With transition-state theory on rev-vdW-DF2//r2SCAN+rVV10, we obtain for the reaction MoOF4 → MoOF3* + F* at a full inhibitor layer of acetic acid (bound by AcOH → C2H3O2* + ½ H2; 7.4 per nm²) on bare W(110) (1.48 nm² cell, gas at 10 Pa) (remark: not checked against measurements; an unconfirmed saddle; each molecule is taken to wait as the bound ion; its electronic state is in doubt; the inhibitors move aside, over an unknown barrier; the top may be a constrained point on the way into the layer; with estimated vibrations) a decadic logarithm of the reverse reaction rate constant, k in s⁻¹, at 400 °C of 0.5.

Calculations on the reaction Ru(EtCp)2 → C14H17Ru* + H* (by C-H scission; Ru(EtCp)2 = bis(ethylcyclopentadienyl)ruthenium) at a full inhibitor layer of (dimethylamino)trimethylsilane (bound by SiMe3(NMe2) → SiC5H14N* + ½ H2; 2.2 per nm²) on clean Ru(10-10) (0.92 nm² cell, gas at 10 Pa) with transition-state theory on r2SCAN+rVV10 (remark: not checked against measurements; its electronic state is in doubt; r2SCAN+rVV10's magnetism here may be an artefact; with estimated vibrations) yield an Arrhenius activation energy of the reaction from the adsorbed state at 250 °C of 0.49 eV, a log10 A (s⁻¹), reaction from the adsorbed state, 250 °C of 13.6 and a base-10 logarithm of the unimolecular rate constant from the adsorbed state in s⁻¹ at 250 °C of 8.9.

With optB88-vdW//r2SCAN+rVV10, we obtain for the reaction [C5H4N]* + Mo(CO)6 → [C5H4N]Mo(CO)5* + CO at a full inhibitor layer of pyridine (bound by pyridine → C5H4N* + ½ H2; 4.5 per nm²), less one molecule per cell, on clean TiN(100) (1.78 nm² cell) (remark: not checked against measurements; from a constrained structure, not a true saddle; its electronic state is in doubt) a reaction barrier from the adsorbed state of 4.20 eV.

Calculations on the reaction MoCl5 → MoCl4* + Cl* at a full inhibitor layer of trimethoxy(propyl)silane (bound by Si(nPr)(OMe)3 + H* → SiC5H13O2* + CH4O; 2.5 per nm²) on a-HfO2 with a surface OH coverage of 6.7 per nm² (1.19 nm² cell) with optB88-vdW//r2SCAN+rVV10 (remark: not checked against measurements; from a constrained structure, not a true saddle; one patch of a glass that a learned potential made) yield an apparent activation energy relative to the separated reactants of 0.87 eV, a reaction barrier from the adsorbed state of 1.70 eV and an increase in TS energy caused by the inhibitor, relative to the uninhibited surface, each at its best site of 3.23 eV.

With transition-state theory on ωB97M-V//r2SCAN+rVV10, we obtain for the reaction C4H7O2* + H2 → nPrCOOH + H* at a full inhibitor layer of butanoic acid (bound by nPrCOOH + OH* → C4H7O2* + H2O; 3.4 per nm²) on amorphous SiO2 with 4.1 OH per nm² (1.45 nm² cell, gas at 10 Pa) (remark: r2SCAN+rVV10 missed its lab check on layers' densities and losses; one patch of a glass that a learned potential made; the slab has a lower form) an Arrhenius activation energy for desorption of the gaseous product at 250 °C of 0.84 eV and a log10(k_des/s⁻¹) of the gaseous product at 250 °C of 9.5.

Calculations on (2,4-dimethylpentadienyl)(ethylcyclopentadienyl)ruthenium adsorbed on a full inhibitor layer of acetic acid (bound by AcOH → C2H3O2* + ½ H2; 6.7 per nm²) on clean Cu(111) (1.48 nm² cell) with rev-vdW-DF2//r2SCAN+rVV10 (remark: not checked against measurements) yield an adsorption energy of the intact molecule, negative when bound of -0.38 eV.

With transition-state theory on HSE06-D3(BJ)//r2SCAN+rVV10, we obtain for the reaction Ru(dmpd)* + H2 → RuH* + Hdmpd on β-Si3N4(0001) with 6.0 OH and 6.0 NH per nm², carrying the product of O-H* + Ru(dmpd)2 → O-Ru(dmpd)* + Hdmpd (1.50 nm² cell, gas at 10 Pa) (remark: not checked against measurements; a spin crossing wasn't calculated; the precursor's own reaction is doubtful; the product can fall back, so it assumes a further step that takes 1 s; the saddle may be that of another motion; the slab has a lower form) a log10 of the site-normalized net reaction rate in s⁻¹ at 150 °C, with competing channels neglected of -9.7, a log10 of the site-normalized net reaction rate in s⁻¹ at 250 °C, with competing channels neglected of -9.9, a log10 of the site-normalized net reaction rate in s⁻¹ at 350 °C, with competing channels neglected of -9.2 and a log10 of the site-normalized net reaction rate in s⁻¹ at 450 °C, with competing channels neglected of -6.6.